- zinc-blende gallium arsenide (F-43m), O–Si defect pair (O_As–Si_Ga), charge -1, spin 1/2, about Cs symmetry, nucleus: As with 4 Ga at 2.44 to 2.68 Å, 2.68 Å from the atom with the most spin, mean of 2 alike: HSE06 (remark: this charge is never the stable one) quadrupole coupling eQVzz/h of ⁷⁵As -27.8 MHz, field-gradient asymmetry η 0.24, net spin on the atom (in its Voronoi cell) 0.053 electrons, net s spin on the atom (in its PAW sphere) 0.013 electrons, net p spin on the atom (in its PAW sphere) 0.015 electrons, net d spin on the atom (in its PAW sphere) 0.002 electrons